Computed values

amorphous In-Ga oxide (In:Ga = 1:1), In atom (bonded to 6 O; to 5 O without the defect; 3.34 Å from the defect) at an O vacancy holding one H (charge +1; as H on metal; the missing O was bonded to 3 In and 1 Ga; nearest metals Ga at 1.8 Å, In at 2.3 Å, In at 2.4 Å, Ga at 3.2 Å and In at 3.3 Å) / DFT-r2SCAN (remark: such values missed their lab check, which had only other elements; a learned potential made the glass) / C_Q(¹¹⁵In) 283 MHz / quadrupolar asymmetry parameter ηQ 0.48
amorphous In-Ga-Zn oxide (In:Ga:Zn = 1:3:6), In atom (neighbours O at 2.06, 2.11, 2.27, 2.30 and 2.54 Å; H at 2.04 Å; nearest metal Ga at 3.21 Å; 1.82 Å from the defect) at an O vacancy holding one H (charge +1; as H on metal; the missing O was bonded to 2 In, 1 Ga and 1 Zn; nearest metals In at 1.8 Å, Zn at 2.2 Å, Ga at 2.2 Å, In at 2.5 Å and Zn at 3.4 Å) / LAK on r2SCAN geometries (remark: such values missed their lab check, which had only other elements; a learned potential made the glass; includes a lasting rearrangement of the glass) / C_Q(¹¹⁵In) -292 MHz / quadrupolar asymmetry parameter ηQ 0.47
amorphous InGaZnO4, In atom (bonded to 6 O; 3.94 Å from the defect) at an O vacancy holding one H (charge -1; as H on metal; the missing O was bonded to 1 Ga and 3 Zn; nearest metals Zn at 1.8 Å, Zn at 1.9 Å, Zn at 2.0 Å, Ga at 3.0 Å and In at 3.3 Å) / DFT-r2SCAN (remark: such values missed their lab check, which had only other elements; a learned potential made the glass; it may ionize in a larger cell; metals trap two of the electrons, and in HSE06 such forms are almost never as stable as charge +1) / C_Q(¹¹⁵In) 157 MHz / quadrupolar asymmetry parameter ηQ 0.81
amorphous multicomponent oxide with In, Ga and Zn cations in a mole ratio of 3:1:2, In atom (bonded to 5 O; 3.78 Å from the defect) at an O vacancy (charge 0; the missing O was bonded to 1 In and 3 Zn; nearest metals In at 1.7 Å, Zn at 2.0 Å, Zn at 2.3 Å, Zn at 2.5 Å and Zn at 3.4 Å) / DFT-r2SCAN (remark: such values missed their lab check, which had only other elements; a learned potential made the glass; it may ionize in a larger cell) / C_Q(¹¹⁵In) 165 MHz / quadrupolar asymmetry parameter ηQ 0.53
amorphous multicomponent oxide with In, Ga and Zn cations in a mole ratio of 10:1:1, In atom (bonded to 6 O; to 5 O without the defect; 3.85 Å from the defect) at an O vacancy holding one H (charge -1; as H on metal; the missing O was bonded to 3 In; nearest metals In at 2.1 Å, In at 2.2 Å, In at 2.3 Å, In at 2.6 Å and In at 3.6 Å) / HSE06 on r2SCAN geometries (remark: such values missed their lab check, which had only other elements; a learned potential made the glass; it may ionize in a larger cell; metals trap two of the electrons, and in HSE06 such forms are almost never as stable as charge +1) / C_Q(¹¹⁵In) 203 MHz
amorphous multicomponent oxide with In, Ga and Zn cations in a mole ratio of 1:3:2, In atom (bonded to 4 O; to 5 O without the defect; 3.60 Å from the defect) at an O vacancy holding two H (charge +2; as one H on metal and a hydroxyl; the missing O was bonded to 2 Ga and 1 Zn; nearest metals Ga at 1.7 Å, Zn at 1.9 Å, Ga at 2.5 Å, Ga at 3.1 Å and In at 3.5 Å) / DFT-r2SCAN (remark: such values missed their lab check, which had only other elements; a learned potential made the glass) / C_Q(¹¹⁵In) 318 MHz / quadrupolar asymmetry parameter ηQ 0.32
amorphous multicomponent oxide with In, Ga and Zn cations in a mole ratio of 2:3:1, In atom (neighbours O at 2.07, 2.09, 2.18 and 2.27 Å; H at 1.79 Å; nearest metal Ga at 3.04 Å; 1.79 Å from the defect) at interstitial H (charge -1; as H on metal; nearest metals In at 1.8 Å, In at 2.1 Å, Ga at 2.9 Å, In at 3.0 Å and Ga at 3.4 Å) / DFT-r2SCAN (remark: such values missed their lab check, which had only other elements; a learned potential made the glass; usually not the lowest form at this charge) / C_Q(¹¹⁵In) 353 MHz / quadrupolar asymmetry parameter ηQ 0.35
amorphous multicomponent oxide with In, Ga and Zn cations in a mole ratio of 2:2:1, In atom (bonded to 6 O; 3.67 Å from the defect) at interstitial H (charge -1; as a hydroxyl; nearest metals Zn at 2.5 Å, In at 2.7 Å, In at 2.8 Å, Ga at 2.9 Å and Zn at 2.9 Å) / DFT-r2SCAN (remark: such values missed their lab check, which had only other elements; a learned potential made the glass; it may ionize in a larger cell; metals trap two of the electrons, and in HSE06 such forms are almost never as stable as charge +1; includes a lasting rearrangement of the glass) / C_Q(¹¹⁵In) -88 MHz / quadrupolar asymmetry parameter ηQ 0.87
amorphous multicomponent oxide with In, Ga and Zn cations in a mole ratio of 3:1:1, In atom (bonded to 6 O at 2.11 to 2.26 Å), defect-free, melt-quenched sample 2 / r2SCAN with semicore states (remark: such values missed their lab check, which had only other elements; a learned potential made the glass) / C_Q(¹¹⁵In) 205 MHz
amorphous multicomponent oxide with In, Ga and Zn cations in a mole ratio of 2:1:1, In atom (bonded to 6 O; 3.99 Å from the defect) at an O vacancy holding two H (charge +2; as one H on metal and a hydroxyl; the missing O was bonded to 2 In and 2 Zn; nearest metals Zn at 1.9 Å, In at 2.2 Å, In at 2.2 Å, Zn at 2.6 Å and Zn at 3.5 Å) / HSE06 on r2SCAN geometries (remark: such values missed their lab check, which had only other elements; a learned potential made the glass) / C_Q(¹¹⁵In) 248 MHz
amorphous multicomponent oxide with In, Ga and Zn cations in a mole ratio of 4:1:1, In atom (bonded to 6 O; 3.83 Å from the defect) at an O vacancy holding one H (charge +1; as H on metal; the missing O was bonded to 2 In, 1 Ga and 1 Zn; nearest metals In at 2.1 Å, Ga at 2.1 Å, In at 2.2 Å, Zn at 2.4 Å and Zn at 3.4 Å) / DFT-r2SCAN (remark: such values missed their lab check, which had only other elements; a learned potential made the glass; the sign means little, as η is near 1) / C_Q(¹¹⁵In) 213 MHz / quadrupolar asymmetry parameter ηQ 0.97
In-Zn-O in the amorphous phase (In:Zn at. ratio 1:5), In atom (with a share of the trapped electrons; neighbours O at 2.09, 2.22, 2.23 and 2.31 Å; nearest metal In at 2.80 Å; 2.11 Å from the defect) at an O vacancy holding one H (charge -1; as H on metal; the missing O was bonded to 3 In; nearest metals In at 2.1 Å, In at 2.1 Å, In at 2.3 Å, In at 3.5 Å and Zn at 3.5 Å) / DFT-r2SCAN (remark: such values missed their lab check, which had only other elements; a learned potential made the glass; it may ionize in a larger cell; metals trap two of the electrons, and in HSE06 such forms are almost never as stable as charge +1) / C_Q(¹¹⁵In) -182 MHz / quadrupolar asymmetry parameter ηQ 0.88